| compound | symmetry | system | theory | remark | result | expt. |
|---|---|---|---|---|---|---|
| monoclinic Ta2WMo2Si3 | C2/c | Pb incorporated on the Ta sublattice, on 1 of 8 sublattice sites | HSE03 | - | density of states within about 0.4 eV of the Fermi level 0.425 states/eV per atom | - |
| orthorhombic SrCaPdGa(010) surface | Amm2 | slab thickness = 10.9 Å | HSE06 | - | work function 2.95 eV | - |
| trigonal Ba3ZrFe2O9 | P-3m1 | - | r2SCAN | - | formation energy -2.65 eV per atom | - |
| rhombohedral Ga6AlP6As | R3m | In incorporated on the Ga sublattice (site 3 of 6), on 1 of 18 sublattice sites | HSE06 | doubtful: it includes the strain energy of another functional's geometry | substitution energy 0.46 eV | - |
| tetragonal MoNi14Ga | P4/mmm | Co incorporated on the Ni sublattice (site 1 of 5), on 1 of 28 sublattice sites | r2SCAN | - | density of states within about 0.4 eV of the Fermi level 0.948 states/eV per atom; spin polarisation near the Fermi level -54.77 %; net spin moment of the cell 13.67 μB; largest spin moment on one atom 2.175 μB | - |
| tetragonal Pd3PtNi4Sn8 | I4mm | - | PBEsol | doubtful: the cell and its end members may not have kept one structure | energy of mixing from PdNiSn2 and PtNiSn2 in the P4mm structure -0.292 meV/atom | - |
| trigonal Nb4VC2N3 | P3m1 | neutral C vacancy (next to 3 Nb and 3 V), 40-atom cell, μ_i = μ_i(pure element) | GAM | doubtful: it includes the strain energy of another functional's geometry | formation energy 0.60 eV | - |
| orthorhombic PuBr3 | Cmcm | 2D slab, 2L | rVV10+SOC | - | largest spin moment on one atom 4.732 μB; largest orbital moment on one atom, in size 2.931 μB | - |
| monoclinic HfTiPt2Se8 | C2 | neutral Hf antisite on the Pt site (site 2 of 2), 36-atom cell, μ_i = μ_i(pure element) | HSE06+D3(BJ) | doubtful: it includes the strain energy of another functional's geometry | formation energy -3.40 eV | - |
| tetragonal HfZrAg(100) surface | P4/nmm | slab thickness = 4.6 Å | PBEsol | - | work function 3.61 eV | - |
| AgSbO2 | P21/m | - | PBEsol | - | transverse speed of sound in a polycrystal 1.483 km/s; elastic Debye temperature 191.4 K | - |
| rhombohedral RbAcIn2Br6 | R3 | Zn incorporated on the In sublattice (site 1 of 2), on 1 of 6 sublattice sites | PBEsol | - | net spin moment of the cell 1 μB; largest spin moment on one atom 0.325 μB | - |
| tetragonal Co3Cu4 | I4mm | - | PBEsol | - | magnetic moment 0.67 μB per atom | - |
| cadmoselite (CdSe) | - | (10-10) slab, slab thickness = 7.5 Å | HSE06@PBE | - | ionization energy 6.26 eV | CdSe (wurtzite, P63mc): ionisation energy = 6.62 eV (photothreshold) |
| tetragonal TiNbGe | I4/mmm | Sn incorporated on the Nb sublattice, on 1 of 10 sublattice sites | PBEsol | - | density of states within about 0.4 eV of the Fermi level 0.584 states/eV per atom | - |
| TiMo3S2Te6 | P3m1 | Se substituting for Te (site 1 of 6), 1 in 24 | rVV10 | - | density of states within about 0.4 eV of the Fermi level 0.343 states/eV per atom | - |